Simulation summary

Crystal	Space group	System	Functional	Remark	Result
Au₄Si	No. 121	(110) surface plane, 12.0 Å film	HSEsol	-	DOS near E_F (about ±0.2 eV) 0.097 states/eV per atom
ZrNb₃N₄	No. 187	(11-20) surface plane, 7.5 Å film	DFT (r2SCAN)	-	DOS near E_F (about ±0.2 eV) 0.588 states/eV per atom
Ag₈Cu	No. 2	(001) surface plane, 18.3 Å film	r2SCAN+D3(BJ)-ATM	-	DOS near E_F (about ±0.2 eV) 0.269 states/eV per atom
BaPt2GeBi	P21/m	(100) surface, 9.5 Å film	r2SCAN+SOC	-	DOS near E_F (about ±0.2 eV) 0.529 states/eV per atom
Y₃CBi	No. 127	(100) surface plane, 3.4 Å film	DFT (PBEsol)	-	DOS near E_F (about ±0.2 eV) 1.132 states/eV per atom
TaPtNiCu	No. 119	(100) surface plane, 5.7 Å film	GAM	-	DOS near E_F (about ±0.2 eV) 0.965 states/eV per atom
TiV2Mn	Immm	(010) surface, 12.4 Å film	DFT (PBEsol)	-	DOS near E_F (about ±0.2 eV) 1.135 states/eV per atom
La₃In₂Ga	No. 164	(10-10) surface plane, 18.8 Å film	DFT (r2SCAN)	-	DOS near E_F (about ±0.2 eV) 0.543 states/eV per atom
ScNi3Ga2	P63/mmc	(10-10) surface, 10.5 Å film	hybrid DFT (HSE06)	-	DOS near E_F (about ±0.2 eV) 0.428 states/eV per atom
Ag₄Cu₃	No. 12	(110) surface plane, 10.9 Å film	hybrid DFT (HSE06)	-	DOS near E_F (about ±0.2 eV) 0.232 states/eV per atom
Ba₂TaO₄	No. 139	(001) surface plane, 6.6 Å film	MGGAC	-	DOS near E_F (about ±0.2 eV) 0.274 states/eV per atom
Pd2CuIn	I4/mmm	(100) surface, 10.1 Å film	r2SCAN+SOC	doubtful	DOS near E_F (about ±0.2 eV) 0.362 states/eV per atom
Pd5Sn	-	(110) film, about 9 Å thick ({111} on the underlying cubic axes), with Ni for the outermost Pd	DFT (r2SCAN)	-	DOS near E_F (about ±0.2 eV) 0.771 states/eV per atom; spin polarization near the Fermi level -46.65 %; largest atomic spin magnetic moment 1.028 μ_B
Ta5WRu4	P4/mmm	(110) surface, 9.0 Å film	r2SCAN+D3(BJ)	-	DOS near E_F (about ±0.2 eV) 0.613 states/eV per atom
AgCu₃Al₂	No. 156	(11-20) surface plane, 4.1 Å film	DFT (r2SCAN)	-	DOS near E_F (about ±0.2 eV) 0.495 states/eV per atom
TiNb₅	No. 65	-	hybrid DFT (HSE06)	-	DOS near E_F (about ±0.2 eV) 1.168 states/eV per atom